Calculated properties

PBE0-D3(BJ)/SMD//B3LYP-D4 with no outer waters run on aqueous conversion of [Co(C5H5N)(H2O)5]²⁺ (octahedral, quartet, ligand bound by 1 ring N) to [Co(C5H5N)(H2O)4]²⁺ (trigonal bipyramidal, quartet, ligand bound by 1 ring N), balanced by liquid water; ligand, in any protonation state: pyridine (remark: not checked against measurements) finished: Gibbs energy change under standard-state conditions at 25 °C = 15.2 kJ mol⁻¹
r2SCAN-D4/SMD//B3LYP-D4 with no outer waters run on aqueous conversion of [Si(C4H4O5)(OH)3]⁻ (trigonal bipyramidal, singlet, ligand bound by 1 alcohol O and 1 carboxyl O, protonated at carboxyl O) to [Si(C4H3O5)(OH)2]⁻ (square pyramidal, singlet, ligand bound by 1 alcohol O and 2 carboxyl O), balanced by liquid water; ligand, in any protonation state: L-malate (remark: not checked against measurements) finished: Gibbs energy change under standard-state conditions at 25 °C = 21.3 kJ mol⁻¹
r2SCAN-D4/SMD//B3LYP-D4 with no outer waters run on aqueous conversion of [Co(HO2)(OH)(H2O)4] (octahedral, quartet, ligand bound by 1 O, protonated at O) to [Co(HO2)(OH)(H2O)3] (trigonal bipyramidal, quartet, ligand bound by 1 O, protonated at O), balanced by liquid water; ligand, in any protonation state: peroxide (remark: not checked against measurements) finished: Gibbs energy change under standard-state conditions at 25 °C = -9.0 kJ mol⁻¹
ωB97M-V/SMD//B3LYP-D4 with 12 explicit outer waters and a learned potential's vibrations run on aqueous conversion of [Ni(NH2O)(H2O)5]⁺ (octahedral, triplet, ligand bound by 1 amine N) to [Ni(NH2OH)(OH)(H2O)4]⁺ (octahedral, triplet, ligand bound by 1 O on N, protonated at amine N), balanced by liquid water; ligand, in any protonation state: hydroxylamine (remark: not checked against measurements; unsure by about 10 kJ/mol) finished: Gibbs energy change under standard-state conditions at 25 °C = 0.0 kJ mol⁻¹
ωB97M-V/SMD//B3LYP-D4 with 12 explicit outer waters and a learned potential's vibrations run on aqueous conversion of [Cu(CN)2(H2O)2]⁻ (seesaw, singlet, ligand bound by 2 C) to [Cu(CN)2(H2O)]⁻ (T-shaped, singlet, ligand bound by 2 C), balanced by liquid water; ligand, in any protonation state: cyanide (remark: not checked against measurements; unsure by about 10 kJ/mol) finished: Gibbs energy change under standard-state conditions at 25 °C = 5.0 kJ mol⁻¹
PBE0-D3(BJ)/SMD//B3LYP-D4 with no outer waters run on aqueous conversion of [VCl(OH)2(H2O)3] (octahedral, triplet) to [VCl(OH)2(H2O)2] (trigonal bipyramidal, triplet), balanced by liquid water (remark: not checked against measurements) finished: Gibbs energy change under standard-state conditions at 25 °C = 0.1 kJ mol⁻¹
r2SCAN-D4/SMD//B3LYP-D4 with no outer waters run on aqueous conversion of [Co(C3H4N2)(OH)(H2O)4]⁺ (octahedral, quartet, ligand bound by 1 ring N, protonated at ring N) to [Co(C3H3N2)(H2O)5]⁺ (octahedral, quartet, ligand bound by 1 ring N), balanced by liquid water; ligand, in any protonation state: pyrazole (remark: not checked against measurements) finished: Gibbs energy change under standard-state conditions at 25 °C = 9.8 kJ mol⁻¹
LC-ωPBE-D3(BJ)/SMD//B3LYP-D4 with no outer waters run on the aqueous conversion of [MoO2(C2H2O3)(OH)(H2O)]⁻ (distorted octahedral, singlet, ligand bound by 1 alcohol O and 1 carboxyl O) to [MoO2(C2H2O3)(OH)]⁻ (square pyramidal, singlet, ligand bound by 1 alcohol O and 1 carboxyl O), balanced by liquid water; ligand, in any protonation state: glycolate (remark: not checked against measurements) finished: Gibbs energy change under standard-state conditions at 25 °C = -10.6 kJ mol⁻¹
r2SCAN-D4/SMD//B3LYP-D4 with no outer waters run on aqueous conversion of [Sb(H2PO4)(OH)2(H2O)2] (roughly square pyramidal, singlet, ligand bound by 1 phosphoryl O, protonated at phosphoryl O ×2) to [Sb(H2PO4)(OH)2(H2O)] (seesaw, singlet, ligand bound by 1 phosphoryl O, protonated at phosphoryl O ×2), balanced by liquid water; ligand, in any protonation state: phosphate (remark: not checked against measurements) finished: Gibbs energy change under standard-state conditions at 25 °C = -2.0 kJ mol⁻¹
r2SCAN-D4/SMD//B3LYP-D4 with no outer waters run on aqueous conversion of [Sc(H2O)7]³⁺ (capped octahedral, singlet) to [Sc(H2O)8]³⁺ (square antiprismatic, singlet), balanced by liquid water (remark: not checked against measurements) finished: Gibbs energy change under standard-state conditions at 25 °C = 4.6 kJ mol⁻¹
ωB97M-V/SMD//B3LYP-D4 with 12 explicit outer waters and a learned potential's vibrations run on the aqueous conversion of [Cu(C2H2N3)(H2O)4]⁺ (square pyramidal, doublet, ligand bound by 1 ring N) to [Cu(C2H2N3)(H2O)5]⁺ (octahedral, doublet, ligand bound by 1 ring N), balanced by liquid water; ligand, in any protonation state: 1,2,3-triazole (remark: not checked against measurements; unsure by about 10 kJ/mol) finished: Gibbs energy change under standard-state conditions at 25 °C = 8.0 kJ mol⁻¹
ωB97M-V/SMD//B3LYP-D4 with no outer waters run on aqueous conversion of [RuO2F2(H2O)] (trigonal bipyramidal, triplet) to [RuOF2(OH)2] (trigonal bipyramidal, singlet), balanced by liquid water (remark: not checked against measurements) finished: Gibbs energy change under standard-state conditions at 25 °C = 6.6 kJ mol⁻¹
r2SCAN-D4/SMD//B3LYP-D4 with no outer waters run on aqueous conversion of [Cu(NO3)(H2O)3] (tetrahedral, singlet, ligand bound by 1 O) to [Cu(NO3)(H2O)2] (T-shaped, singlet, ligand bound by 1 O), balanced by liquid water; ligand, in any protonation state: nitrate (remark: not checked against measurements) finished: Gibbs energy change under standard-state conditions at 25 °C = -3.6 kJ mol⁻¹
ωB97M-V/SMD//B3LYP-D4 with no outer waters run on aqueous conversion of [Cd(C2H2N3)(H2O)5]⁺ (octahedral, singlet, ligand bound by 1 ring N) to [Cd(C2H2N3)(H2O)4]⁺ (trigonal bipyramidal, singlet, ligand bound by 1 ring N), balanced by liquid water; ligand, in any protonation state: 1,2,4-triazole (remark: not checked against measurements) finished: Gibbs energy change under standard-state conditions at 25 °C = 2.7 kJ mol⁻¹
r2SCAN-D4/SMD//B3LYP-D4 with no outer waters run on aqueous conversion of [Bi(C3H4N2)(OH)(H2O)4]²⁺ (pentagonal pyramidal, singlet, ligand bound by 1 ring N, protonated at ring N) to [Bi(C3H4N2)(OH)(H2O)5]²⁺ (pentagonal bipyramidal, singlet, ligand bound by 1 ring N, protonated at ring N), balanced by liquid water; ligand, in any protonation state: pyrazole (remark: not checked against measurements) finished: Gibbs energy change under standard-state conditions at 25 °C = 2.6 kJ mol⁻¹
ωB97M-V/SMD//B3LYP-D4 with no outer waters run on aqueous conversion of [Co(OH)2(H2O)4] (octahedral, quartet) to [Co(OH)2(H2O)3] (trigonal bipyramidal, quartet), balanced by liquid water (remark: not checked against measurements) finished: Gibbs energy change under standard-state conditions at 25 °C = -10.5 kJ mol⁻¹
r2SCAN-D4/SMD//B3LYP-D4 with no outer waters run on the aqueous conversion of [Hf(C3H6NO2)(OH)3(H2O)] (distorted octahedral, singlet, ligand bound by 1 amine N and 1 carboxyl O) to [Hf(C3H6NO2)(OH)3(H2O)2] (capped trigonal prismatic, singlet, ligand bound by 1 amine N and 1 carboxyl O), balanced by liquid water; ligand, in any protonation state: L-alaninate (remark: not checked against measurements) finished: Gibbs energy change under standard-state conditions at 25 °C = 26.1 kJ mol⁻¹
PBE0-D3(BJ)/SMD//B3LYP-D4 with no outer waters run on aqueous conversion of [Ru(C6H15NO3)(H2O)3]³⁺ (octahedral, doublet, ligand bound by 2 alcohol OH and 1 amine N, protonated at alcohol O and coordinated alcohol O ×2) to [Ru(C6H15NO3)(H2O)4]³⁺ (octahedral, doublet, ligand bound by 1 alcohol OH and 1 amine N, protonated at alcohol O ×2 and coordinated alcohol O), balanced by liquid water; ligand, in any protonation state: triethanolamine (remark: not checked against measurements) finished: Gibbs energy change under standard-state conditions at 25 °C = 22.7 kJ mol⁻¹
ωB97M-V/SMD//B3LYP-D4 with no outer waters run on aqueous conversion of [Cu(C2H6O7P2)(H2O)]⁻ (distorted T-shaped, singlet, ligand bound by 2 phosphoryl O, protonated at alcohol O and phosphoryl O ×2) to [Cu(C2H6O7P2)(H2O)2]⁻ (T-shaped, singlet, ligand bound by 1 phosphoryl O, protonated at alcohol O and phosphoryl O ×2), balanced by liquid water; ligand, in any protonation state: 1-hydroxyethane-1,1-diphosphonate (remark: not checked against measurements) finished: Gibbs energy change under standard-state conditions at 25 °C = 13.6 kJ mol⁻¹
LC-ωPBE-D3(BJ)/SMD//B3LYP-D4 with no outer waters run on aqueous conversion of [Al(C3H5O3)(H2O)4]²⁺ (octahedral, singlet, ligand bound by 1 alcohol OH and 1 carboxyl O, protonated at coordinated alcohol O) to [Al(C3H5O3)(H2O)5]²⁺ (octahedral, singlet, ligand bound by 1 carboxyl O, protonated at alcohol O), balanced by liquid water; ligand, in any protonation state: L-lactate (remark: not checked against measurements) finished: Gibbs energy change under standard-state conditions at 25 °C = 25.3 kJ mol⁻¹
ωB97M-V/SMD//B3LYP-D4 with no outer waters run on aqueous conversion of [Sn(C2H4NO2)(OH)3(H2O)] (distorted octahedral, singlet, ligand bound by 1 amine N and 1 carboxyl O) to [Sn(C2H4NO2)(OH)3] (trigonal bipyramidal, singlet, ligand bound by 1 amine N and 1 carboxyl O), balanced by liquid water; ligand, in any protonation state: glycinate (remark: not checked against measurements) finished: Gibbs energy change under standard-state conditions at 25 °C = 20.2 kJ mol⁻¹
ωB97M-V/SMD//B3LYP-D4 with 12 explicit outer waters and a learned potential's vibrations run on aqueous conversion of [Zn(CH4N2S)(H2O)5]²⁺ (octahedral, singlet, ligand bound by 1 S) to [Zn(CH4N2S)(H2O)4]²⁺ (trigonal bipyramidal, singlet, ligand bound by 1 S), balanced by liquid water; ligand, in any protonation state: thiourea (remark: not checked against measurements; unsure by about 10 kJ/mol) finished: Gibbs energy change under standard-state conditions at 25 °C = 12.0 kJ mol⁻¹
PBE0-D3(BJ)/SMD//B3LYP-D4 with no outer waters run on aqueous conversion of [VO(H2O2)(O2)2]⁻ (roughly pentagonal pyramidal, singlet, ligand bound by 4 O and 1 OH, protonated at O and coordinated O) to [VO(HO2)2(O2)]⁻ (square pyramidal, singlet, ligand bound by 4 O, protonated at O ×2), balanced by liquid water; ligand, in any protonation state: peroxide (remark: not checked against measurements) finished: Gibbs energy change under standard-state conditions at 25 °C = -3.2 kJ mol⁻¹
ωB97M-V/SMD//B3LYP-D4 with 12 explicit outer waters and a learned potential's vibrations run on the aqueous conversion of [Sc(NH3)(OH)(H2O)4]²⁺ (octahedral, singlet) to [Sc(NH3)(OH)(H2O)6]²⁺ (square antiprismatic, singlet), balanced by liquid water (remark: not checked against measurements; unsure by about 10 kJ/mol) finished: Gibbs energy change under standard-state conditions at 25 °C = 25.0 kJ mol⁻¹
LC-ωPBE-D3(BJ)/SMD//B3LYP-D4 with no outer waters run on the aqueous conversion of [Au(C2H3N3)(OH)] (linear, singlet, ligand bound by 1 ring N, protonated at ring N) to [Au(C2H2N3)(H2O)] (linear, singlet, ligand bound by 1 ring N), balanced by liquid water; ligand, in any protonation state: 1,2,4-triazole (remark: not checked against measurements) finished: Gibbs energy change under standard-state conditions at 25 °C = 10.7 kJ mol⁻¹
LC-ωPBE-D3(BJ)/SMD//B3LYP-D4 with no outer waters run on the aqueous conversion of [Ni(C2H3O2)2(H2O)3] (distorted octahedral, triplet, ligand bound by 3 carboxyl O) to [Ni(C2H3O2)2(H2O)4] (octahedral, triplet, ligand bound by 2 carboxyl O), balanced by liquid water; ligand, in any protonation state: acetate (remark: not checked against measurements) finished: Gibbs energy change under standard-state conditions at 25 °C = 4.3 kJ mol⁻¹
r2SCAN-D4/SMD//B3LYP-D4 with no outer waters run on aqueous conversion of [MoO2(C2H3O3)(OH)(H2O)] (distorted octahedral, singlet, ligand bound by 1 alcohol OH and 1 carboxyl O, protonated at coordinated alcohol O) to [MoO2(C2H2O3)(H2O)2] (octahedral, singlet, ligand bound by 1 alcohol O and 1 carboxyl O), balanced by liquid water; ligand, in any protonation state: glycolate (remark: not checked against measurements) finished: Gibbs energy change under standard-state conditions at 25 °C = 4.9 kJ mol⁻¹
LC-ωPBE-D3(BJ)/SMD//B3LYP-D4 with no outer waters run on aqueous conversion of [La(HPO4)(H2O)8]⁺ (capped square antiprismatic, singlet, ligand bound by 1 phosphoryl O, protonated at phosphoryl O) to [La(HPO4)(H2O)7]⁺ (dodecahedral, singlet, ligand bound by 1 phosphoryl O, protonated at phosphoryl O), balanced by liquid water; ligand, in any protonation state: phosphate (remark: not checked against measurements) finished: Gibbs energy change under standard-state conditions at 25 °C = -4.7 kJ mol⁻¹
LC-ωPBE-D3(BJ)/SMD//B3LYP-D4 with no outer waters run on aqueous conversion of [Sr(H3SiO4)(H2O)6]⁺ (distorted dodecahedral, singlet, ligand bound by 1 O and 1 OH, protonated at O ×2 and coordinated O) to [Sr(H3SiO4)(H2O)7]⁺ (dodecahedral, singlet, ligand bound by 1 O, protonated at O ×3), balanced by liquid water; ligand, in any protonation state: silicate (remark: not checked against measurements) finished: Gibbs energy change under standard-state conditions at 25 °C = 8.8 kJ mol⁻¹
r2SCAN-D4/SMD//B3LYP-D4 with no outer waters run on aqueous conversion of [Bi(NH3)2(H2O)6]³⁺ (dodecahedral, singlet) to [Bi(NH3)2(H2O)5]³⁺ (pentagonal bipyramidal, singlet), balanced by liquid water (remark: not checked against measurements) finished: Gibbs energy change under standard-state conditions at 25 °C = 0.4 kJ mol⁻¹
PBE0-D3(BJ)/SMD//B3LYP-D4 with no outer waters run on the aqueous conversion of [Fe(C6H4O2)(H2O)4] (octahedral, quintet, ligand bound by 2 phenolic O) to [Fe(C6H4O2)(H2O)3] (trigonal bipyramidal, quintet, ligand bound by 2 phenolic O), balanced by liquid water; ligand, in any protonation state: catecholate (remark: not checked against measurements) finished: Gibbs energy change under standard-state conditions at 25 °C = 0.3 kJ mol⁻¹
PBE0-D3(BJ)/SMD//B3LYP-D4 with no outer waters run on aqueous conversion of [Mn(NH3)6]³⁺ (octahedral, quintet) to [Mn(NH3)6]³⁺ (octahedral, triplet) (remark: not checked against measurements) finished: Gibbs energy change under standard-state conditions at 25 °C = 38.5 kJ mol⁻¹